Relaxed structures from a DFT study of an O vacancy near the interface of orthorhombic HfO2(100) on amorphous SiO2

They can include metastable forms and reference structures, such as a clean host or a free molecule. Learned potentials proposed many of the starting structures, and made any amorphous part.

A periodic cell (Hf50O173Si37, charge -1, net moment 1 μB), relaxed in HSE06:
260
Lattice="11.2608 0 0 0.0512 11.2991 0 0 0 25.829" pbc="T T T"
O 9.662 7.979 0.019
O 11.185 10.213 0.045
O 6.723 1.08 0.151
O 2.889 6.01 0.163
O 4.95 7.642 0.233
O 9.287 1.913 0.288
O 0.361 6.775 0.321
O 7.251 8.853 0.26
O 4.894 4.167 0.415
O 2.462 10.923 0.391
Hf 2.397 1.841 0.956
Hf 9.087 4.126 0.954
Hf 1.105 4.975 0.988
Hf 3.559 9.309 1.128
Hf 11.273 8.571 1.21
Hf 4.628 5.878 1.312
Hf 6.815 10.687 1.272
Hf 10.43 0.61 1.437
Hf 5.884 2.806 1.359
Hf 8.205 7.393 1.41
O 8.766 10.719 1.744
O 4.227 1.623 1.781
O 10.871 3.709 1.848
O 6.558 6.218 1.911
O 1.876 8.428 1.909
O 0.95 1.094 2.442
O 7.673 3.334 2.415
O 2.008 3.396 2.428
O 5.319 10.055 2.407
O 3.191 5.571 2.648
O 8.867 5.598 2.566
O 9.891 7.911 2.553
O 6.466 1.024 2.714
O 4.176 7.865 2.671
O 10.998 10.195 2.676
O 0.723 6.13 2.94
O 5.292 4.039 3.022
O 7.485 8.663 2.974
O 3.029 10.684 3.008
O 9.774 1.633 3.099
Hf 4.604 0.527 3.606
Hf 0.255 2.842 3.617
Hf 7.059 5.104 3.647
Hf 2.444 7.292 3.654
Hf 9.242 9.664 3.721
Hf 7.926 1.818 4.019
Hf 3.406 4.068 4.018
Hf 10.274 6.286 4.023
Hf 5.645 8.566 3.994
Hf 1.272 10.837 3.979
O 3.467 1.964 4.437
O 10.296 4.229 4.515
O 1.274 8.76 4.507
O 8.087 11.087 4.523
O 5.873 6.497 4.566
O 0.515 1.282 5.003
O 7.292 3.566 5.041
O 9.559 8.08 5.027
O 5.054 10.334 5.007
O 2.745 5.807 5.119
O 1.659 3.538 5.209
O 8.445 5.827 5.193
O 10.684 10.342 5.244
O 6.159 1.331 5.289
O 3.974 8.038 5.26
O 6.98 8.862 5.644
O 9.142 2.037 5.745
O 4.591 4.215 5.715
O 0.189 6.512 5.717
O 2.466 11.044 5.706
Hf 2.308 1.791 6.259
Hf 9.046 4.093 6.283
Hf 4.696 6.261 6.34
Hf 0.066 8.594 6.251
Hf 6.823 10.899 6.267
Hf 10.321 0.636 6.592
Hf 8.03 7.423 6.592
Hf 3.632 9.615 6.592
Hf 5.85 2.941 6.67
Hf 1.381 5.116 6.652
O 1.9 8.516 7.128
O 4.109 1.732 7.168
O 10.877 3.983 7.167
O 8.648 10.807 7.157
O 0.832 1.134 7.566
O 9.859 7.925 7.623
O 5.391 10.185 7.602
O 3.168 5.616 7.705
O 7.673 3.369 7.751
O 8.665 5.694 7.791
O 11.007 10.171 7.789
O 6.502 1.138 7.933
O 1.97 3.372 7.906
O 4.22 7.943 7.862
O 0.758 6.232 8.333
O 7.527 8.572 8.321
O 9.754 1.706 8.425
O 3.069 10.774 8.352
O 5.221 3.827 8.488
Hf 6.859 5.168 8.805
Hf 9.212 9.713 8.841
Hf 4.719 0.638 8.908
Hf 0.167 2.864 8.912
Hf 2.483 7.383 8.858
Hf 10.138 6.39 9.146
Hf 1.228 10.778 9.123
Hf 5.689 8.628 9.215
Hf 7.893 1.914 9.329
Hf 3.389 4.004 9.342
O 5.622 6.524 9.626
O 1.212 8.73 9.648
O 10.258 4.325 9.796
O 3.5 1.926 9.975
O 8.254 11.205 9.955
O 0.642 1.212 10.075
O 9.557 8.142 10.205
O 5.166 10.409 10.172
O 2.698 5.807 10.251
O 10.675 10.34 10.327
O 7.254 3.696 10.403
O 8.381 5.954 10.361
O 3.867 8.154 10.528
O 6.15 1.435 10.579
O 1.582 3.523 10.6
O 6.952 8.888 10.934
O 11.246 6.537 10.981
O 9.106 2.198 11.125
O 4.6 4.275 11.058
O 2.26 10.8 11.101
Hf 8.986 4.264 11.448
Hf 4.429 6.365 11.413
Hf 0.111 8.629 11.401
Hf 2.154 1.537 11.482
Hf 9.914 0.398 11.638
Hf 6.693 10.899 11.608
Hf 1.212 5.253 11.82
Hf 8.197 7.524 11.796
Hf 5.885 3.031 12.06
O 6.351 6.334 12.116
O 1.79 8.195 12.286
Hf 3.326 9.439 12.269
O 10.8 3.977 12.481
O 0.261 1.471 12.578
O 8.415 11.024 12.557
O 2.99 5.783 12.808
O 3.446 1.007 12.941
O 8.747 5.778 12.949
O 9.86 8.147 12.856
O 10.944 10.283 12.897
O 5.141 10.35 13.02
O 6.069 1.248 13.077
O 4.594 7.697 13.146
O 1.881 3.26 13.232
O 7.444 3.776 13.199
Si 0.267 2.861 13.372
Si 6.08 7.192 13.532
O 7.268 8.228 13.518
O 4.533 3.398 13.567
Si 4.77 0.505 13.727
O 0.785 5.823 13.751
Si 10.3 9.251 13.979
Si 7.789 5.126 14.103
O 2.718 9.824 14.155
Si 3.152 3.487 14.345
Si 2.262 6.094 14.291
O 6.453 5.972 14.577
O 10.991 2.677 14.838
O 0.304 8.71 14.813
O 2.871 4.858 15.146
Si 1.881 8.896 15.149
O 9.175 9.592 15.095
O 2.521 7.404 15.176
O 4.755 0.665 15.361
O 2.84 2.332 15.446
O 8.672 4.98 15.449
O 0.38 0.3 15.958
Si 11.026 1.768 16.166
Si 4.089 1.814 16.32
O 9.48 7.349 16.425
O 5.029 3.144 16.496
O 9.476 1.565 16.577
Si 9.187 8.939 16.587
Si 9.374 5.764 16.685
O 1.806 9.507 16.673
O 10.769 5.015 17.029
Si 0.577 10.455 17.118
O 0.543 2.635 17.286
O 7.463 3.079 17.27
O 7.765 9.15 17.394
O 10.424 9.665 17.365
Si 6.004 3.586 17.7
O 3.675 1.383 17.837
Si 8.655 2.171 17.82
Si 11.037 3.811 18.09
O 6.059 5.159 18.105
O 8.593 5.563 18.071
O 0.905 11.283 18.477
O 8.018 0.959 18.661
O 9.687 3.096 18.668
Si 7.056 8.908 18.857
O 5.535 2.764 19.007
Si 7.3 5.804 18.964
O 5.445 9.056 19.156
Si 4.238 1.854 19.3
O 0.65 4.317 19.322
O 7.28 7.373 19.253
O 1.263 6.882 19.665
O 7.778 9.931 19.88
Si 0.332 10.923 19.942
Si 8.417 0.084 19.951
O 0.539 9.345 20.05
O 10.044 11.247 20.029
O 4.71 0.555 20.11
O 3.28 2.663 20.345
O 7.434 5.065 20.386
Si 1.154 5.421 20.352
O 3.073 8.704 20.383
Si 1.538 8.213 20.548
Si 4.677 8.782 20.581
O 2.629 5.09 20.882
O 0.986 0.442 21.123
O 5.067 4.343 21.2
O 7.975 0.888 21.253
O 5.19 7.442 21.331
Si 3.552 3.894 21.401
Si 4.68 0.194 21.691
Si 6.569 4.621 21.672
O 0.192 5.507 21.655
O 5.046 9.922 21.673
O 1.06 7.928 22.07
O 7.226 3.269 22.233
O 3.256 0.461 22.336
Si 7.235 1.676 22.413
Si 1.684 0.666 22.547
O 5.742 1.077 22.523
O 6.493 5.777 22.805
Si 0.459 6.612 22.82
Si 5.462 7.028 22.878
O 3.338 3.663 22.992
O 1.37 2.136 23.14
O 4.088 6.694 23.635
O 10.362 6.757 23.669
O 6.167 8.226 23.732
O 1.251 10.879 23.655
O 8.085 1.416 23.766
O 1.629 6.225 23.84
Si 2.491 2.85 24.119
Si 2.832 6.961 24.66
O 3.301 1.741 24.939
O 2.669 8.484 25.159
Si 5.87 8.68 25.239
Si 1.162 11.059 25.244
Si 7.914 1.925 25.265
Si 10.158 6.438 25.264
O 1.87 3.578 25.483
O 10.646 4.798 25.52
O 7.426 3.423 25.614
O 5.205 10.102 25.629
O 0.592 1.224 25.751
O 8.606 5.896 25.804

A periodic cell (Hf50O173Si37, charge -2), relaxed in HSE06:
260
Lattice="11.2608 0 0 0.0512 11.2991 0 0 0 25.829" pbc="T T T"
O 9.673 7.979 0.02
O 11.2 10.201 0.045
O 6.728 1.079 0.148
O 2.902 6.007 0.156
O 4.964 7.631 0.225
O 7.261 8.857 0.248
O 9.295 1.915 0.284
O 0.38 6.783 0.311
O 4.909 4.178 0.403
O 2.473 10.924 0.39
Hf 2.394 1.843 0.964
Hf 9.092 4.134 0.958
Hf 1.12 4.992 1.019
Hf 3.569 9.316 1.145
Hf 11.284 8.566 1.223
Hf 4.634 5.878 1.325
Hf 6.822 10.686 1.278
Hf 10.432 0.609 1.438
Hf 5.885 2.816 1.359
Hf 8.207 7.398 1.411
O 8.772 10.726 1.733
O 4.229 1.634 1.775
O 10.876 3.714 1.847
O 6.562 6.229 1.921
O 1.89 8.429 1.91
O 0.953 1.092 2.436
O 7.669 3.339 2.409
O 2.002 3.392 2.429
O 5.316 10.053 2.403
O 9.888 7.914 2.549
O 3.161 5.572 2.63
O 8.872 5.601 2.558
O 6.466 1.025 2.707
O 4.192 7.849 2.665
O 11 10.195 2.676
O 0.714 6.139 2.931
O 5.283 4.068 3.008
O 7.483 8.679 2.959
O 3.034 10.682 3
O 9.775 1.636 3.09
Hf 4.611 0.531 3.612
Hf 0.244 2.846 3.625
Hf 7.07 5.112 3.656
Hf 2.466 7.297 3.678
Hf 9.244 9.663 3.73
Hf 7.926 1.819 4.021
Hf 3.392 4.072 4.017
Hf 10.273 6.295 4.033
Hf 5.645 8.567 4.008
Hf 1.276 10.836 3.981
O 3.454 1.96 4.419
O 10.289 4.234 4.512
O 1.274 8.762 4.501
O 8.092 11.092 4.518
O 5.883 6.496 4.593
O 0.516 1.28 4.994
O 7.301 3.565 5.024
O 9.584 8.089 5.014
O 5.063 10.339 4.997
O 2.732 5.804 5.113
O 1.648 3.536 5.206
O 8.445 5.849 5.182
O 3.97 8.05 5.239
O 10.689 10.35 5.242
O 6.162 1.339 5.278
O 7.003 8.872 5.628
O 9.147 2.044 5.737
O 4.543 4.18 5.71
O 0.19 6.508 5.72
O 2.468 11.041 5.699
Hf 0.057 8.593 6.249
Hf 2.314 1.789 6.256
Hf 9.026 4.109 6.286
Hf 6.822 10.914 6.272
Hf 4.772 6.2 6.391
Hf 10.323 0.647 6.588
Hf 7.988 7.435 6.639
Hf 3.624 9.597 6.585
Hf 5.848 2.977 6.681
Hf 1.387 5.112 6.654
O 1.886 8.507 7.127
O 8.662 10.826 7.147
O 4.104 1.713 7.156
O 10.872 3.975 7.161
O 0.836 1.135 7.558
O 9.855 7.928 7.63
O 5.382 10.17 7.57
O 3.177 5.598 7.718
O 7.7 3.342 7.771
O 8.671 5.687 7.778
O 11.02 10.174 7.783
O 6.508 1.121 7.93
O 1.967 3.366 7.908
O 4.182 7.944 7.871
O 0.754 6.223 8.335
O 7.555 8.657 8.322
O 3.066 10.767 8.348
O 9.759 1.693 8.434
O 5.205 3.749 8.53
Hf 6.815 5.169 8.708
Hf 9.234 9.738 8.836
Hf 4.72 0.627 8.894
Hf 0.159 2.863 8.906
Hf 2.473 7.372 8.863
Hf 10.128 6.395 9.148
Hf 1.235 10.78 9.118
Hf 5.706 8.564 9.167
Hf 7.883 1.923 9.334
Hf 3.382 3.99 9.351
O 5.566 6.476 9.632
O 1.213 8.731 9.654
O 10.258 4.326 9.798
O 3.489 1.904 9.976
O 8.269 11.209 9.971
O 0.652 1.212 10.067
O 5.192 10.383 10.127
O 9.559 8.16 10.209
O 2.684 5.8 10.262
O 10.688 10.351 10.333
O 7.241 3.702 10.42
O 8.397 5.971 10.368
O 6.143 1.424 10.572
O 1.575 3.518 10.608
O 3.855 8.144 10.55
O 6.939 8.858 10.933
O 11.246 6.545 10.98
O 9.101 2.201 11.127
O 4.568 4.255 11.086
O 2.267 10.793 11.109
Hf 8.969 4.274 11.438
Hf 4.421 6.352 11.42
Hf 0.106 8.635 11.399
Hf 2.15 1.533 11.479
Hf 9.888 0.397 11.634
Hf 6.682 10.875 11.581
Hf 1.201 5.251 11.818
Hf 8.198 7.524 11.793
Hf 5.885 3.028 12.047
O 6.348 6.327 12.12
O 1.771 8.196 12.31
Hf 3.32 9.418 12.261
O 10.789 3.979 12.482
O 0.247 1.469 12.574
O 8.397 11.005 12.557
O 2.972 5.78 12.817
O 9.861 8.145 12.864
O 10.934 10.291 12.902
O 3.437 1.022 12.952
O 8.743 5.777 12.956
O 5.125 10.351 13.002
O 6.067 1.244 13.067
O 1.873 3.258 13.237
O 7.439 3.77 13.21
O 4.589 7.686 13.163
Si 0.258 2.86 13.364
Si 6.079 7.186 13.533
O 7.265 8.223 13.527
O 4.538 3.398 13.587
Si 4.766 0.507 13.714
O 0.766 5.819 13.759
Si 10.295 9.256 13.977
Si 7.783 5.122 14.101
O 2.724 9.818 14.164
Si 3.148 3.487 14.342
Si 2.244 6.089 14.295
O 6.452 5.968 14.586
O 10.988 2.676 14.836
O 0.294 8.726 14.828
Si 1.877 8.895 15.149
O 9.17 9.598 15.098
O 2.855 4.853 15.152
O 2.501 7.396 15.188
O 4.759 0.664 15.355
O 2.838 2.334 15.453
O 8.669 4.979 15.453
O 0.382 0.302 15.962
Si 11.029 1.77 16.162
Si 4.093 1.812 16.311
O 9.478 7.352 16.43
O 5.035 3.142 16.496
O 9.48 1.565 16.583
Si 9.188 8.943 16.585
Si 9.372 5.766 16.681
O 1.805 9.506 16.679
O 10.769 5.02 17.032
Si 0.577 10.454 17.118
O 0.543 2.638 17.286
O 7.468 3.082 17.277
O 7.765 9.154 17.396
O 10.421 9.669 17.371
Si 6.006 3.588 17.698
O 3.685 1.383 17.835
Si 8.66 2.173 17.824
Si 11.04 3.815 18.088
O 6.06 5.162 18.102
O 8.596 5.566 18.073
O 0.904 11.285 18.478
O 8.021 0.963 18.667
O 9.691 3.099 18.672
Si 7.057 8.91 18.857
O 5.539 2.772 19.009
Si 7.301 5.806 18.961
O 5.446 9.06 19.156
Si 4.243 1.858 19.297
O 0.652 4.322 19.321
O 7.28 7.375 19.253
O 1.269 6.886 19.665
O 7.777 9.933 19.882
Si 0.334 10.926 19.944
Si 8.418 0.085 19.955
O 10.044 11.244 20.033
O 4.718 0.56 20.108
O 0.543 9.348 20.05
O 3.283 2.665 20.343
O 7.432 5.065 20.382
Si 1.159 5.424 20.353
O 3.076 8.706 20.385
Si 1.541 8.216 20.55
Si 4.68 8.786 20.583
O 2.634 5.09 20.876
O 0.983 0.446 21.127
O 5.068 4.342 21.206
O 7.976 0.888 21.257
O 5.198 7.447 21.328
Si 3.553 3.894 21.405
Si 4.681 0.201 21.69
Si 6.571 4.623 21.672
O 0.198 5.511 21.654
O 5.047 9.929 21.672
O 1.059 7.931 22.068
O 7.232 3.27 22.228
O 3.255 0.469 22.326
Si 7.239 1.678 22.419
O 5.743 1.084 22.522
Si 1.684 0.671 22.553
O 6.502 5.782 22.799
Si 0.466 6.614 22.825
Si 5.468 7.033 22.878
O 3.332 3.663 22.993
O 1.367 2.143 23.139
O 4.093 6.692 23.623
O 10.368 6.757 23.669
O 6.17 8.233 23.727
O 1.259 10.879 23.654
O 8.088 1.418 23.767
O 1.644 6.228 23.831
Si 2.486 2.854 24.13
Si 2.844 6.964 24.662
O 3.297 1.738 24.934
O 2.685 8.488 25.152
Si 5.875 8.68 25.241
Si 1.172 11.054 25.248
Si 7.919 1.927 25.271
Si 10.167 6.441 25.27
O 1.872 3.581 25.492
O 10.655 4.808 25.529
O 7.432 3.425 25.608
O 5.208 10.101 25.629
O 0.595 1.219 25.745
O 8.609 5.901 25.798
